Simulation summary

compound; space group; system; method; remark; ionisation energy [eV]
Cs2PdSb2; Cmcm; (010) surface, 15.1 Å film; HSE; -; 2.56
rhombohedral ordered Ba0.5Sr0.5Cl2; No. 166; (11-20)-oriented surface, 10.0 Å slab; rMS-RPBEl; -; 6.23
monoclinic InHBr; No. 12; (001)-oriented surface, 8.9 Å slab; HSE; -; 5.71
In4S5Br; -; nanosheet, two solute atoms near each other; GGA-PBEsol; doubtful; 5.17
Lu2ZrO5; -; (001)-oriented slab, slab thickness of about 11 Å, indexed in the ordered cell, Lu atoms nearest the surface replaced with La; GGA-PBEsol; -; 3.13
tetragonal MgSO4; No. 82; (100)-oriented surface, 5.2 Å slab; MS-PBEl; -; 8.23
orthorhombic ordered Mg0.5Hg0.5Te; No. 31; (100)-oriented surface, 6.9 Å slab; HSE; -; 5.74
tetragonal Sr2CaBN3; No. 123; (110)-oriented surface, 13.0 Å slab; SCAN+rVV10; -; 2.68
monoclinic Y5ScN6; No. 12; (010)-oriented surface, 15.3 Å slab; r2SCAN+rVV10; -; 2.68
Fr4RbBr5; Immm; (010) surface, 10.9 Å film; HSE; -; 6.33
orthorhombic InGaS3; No. 36; nanosheet, 2 layers thick; r2SCAN+D3(BJ); -; 7.04
Y2CF2; -; (11-20)-oriented slab, slab thickness of about 7 Å, indexed in the ordered cell, Y atoms nearest the surface replaced with Bi; optB88-vdW; -; 3.74
NaHgSe; C2/m; (010) surface, 10.7 Å film; HSE; -; 5.30
monoclinic Rb2Te5; No. 12; (001)-oriented surface, 15.3 Å slab; vdW-DF2; -; 3.56
trigonal RbNaPb2As2; No. 156; (11-20)-oriented surface, 10.7 Å slab; r2SCAN+rVV10; -; 3.50
tetragonal Cs2RhF4Cl2; No. 139; (100)-oriented surface, 10.4 Å slab; HSE; -; 7.51